Computed values

Formula; Symmetry; Case; Method; Specific surface energy [J/m^2]
RbScS2; R-3m; (11-20) surface plane, 5.7 Å thick layer; r²SCAN+D3(BJ)-ATM; 0.75